compound & case & functional & remark & dissociation energy at 0 K [eV] \\
\hline
unimolecular decomposition PdH$_{2}$⁻ → H + PdH⁻ in vacuum & - & ωB97M-V//ωB97X-D3(BJ) & not checked against measurements & 2.36 \\
gas-phase dissociation TiF4(OMe2)⁺ (in loosely held pieces) → TiF3(OMe2) + F⁺ & - & ωB97M-V//ωB97X-D3(BJ) & not checked against measurements & 12.57 \\
gas-phase fragmentation of GaH(NH$_{2}$)⁺ to H⁺ and neutral Ga(NH$_{2}$) & - & ωB97M-V//ωB97X-D3(BJ) & not checked against measurements & 7.95 \\
gas-phase dissociation Ge(NHMe)(NEtMe)⁺ → Ge(NHMe)⁺ + NEtMe & - & ωB97M-V//ωB97X-D3(BJ) & not checked against measurements & 2.13 \\
NbH$_{2}$⁺(g) dissociating from its rearranged geometry to NbH⁺(g) and H(g) & - & ωB97M-V//ωB97X-D3(BJ) & not checked against measurements & 2.66 \\
gas-phase fragmentation of GeF$_{2}$Cl⁺ to F⁺ and neutral GeFCl & - & ωB97M-V//ωB97X-D3(BJ) & not checked against measurements & 10.98 \\
gas-phase dissociation Me2S2⁻ → CH3SSCH2⁻ + H & parent molecule: dimethyl disulfide & ωB97M-V//ωB97X-D3(BJ) & not checked against measurements & 2.66 \\
gas-phase dissociation dioxane⁺ → C4H7O2⁺ (SMILES [CH]1COCCO1) + H & parent molecule: 1,4-dioxane & ωB97M-V//ωB97X-D3(BJ) & not checked against measurements & 1.53 \\
gas-phase dissociation AlMe2(CH2SiMe3)⁺ → AlMe(CH2SiMe3)⁺ (rearranged) + CH3 & - & ωB97M-V//ωB97X-D3(BJ) & not checked against measurements & 0.95 \\
the gas-phase dissociation Al(NH2)3⁺ → Al(NH2)2⁺ + NH2 & - & ωB97M-V//ωB97X-D3(BJ) & not checked against measurements & 2.18 \\
gas-phase dissociation Mo(PhEt)(CO)3⁻ → Mo(PhEt)(CO)2⁻ + CO & PhEt: ethylbenzene & ωB97M-V//ωB97X-D3(BJ) & not checked against measurements & 1.27 \\
gas-phase bond cleavage in PtBr(CO)⁻ yielding Pt(CO) + Br⁻ & - & ωB97M-V//ωB97X-D3(BJ) & not checked against measurements; includes a large, rough spin-orbit shift; unsure, as CCSD(T) disagrees & 2.86 \\